{"formula": "ordered Mo₀.₅W₀.₅O₃", "sg": "P4mm, #99", "xc": "HSE", "remark": "doubtful: it includes the strain energy of another functional's geometry", "energy of mixing from WO3 and MoO3 in the P4/nmm structure [meV/atom]": 2.710}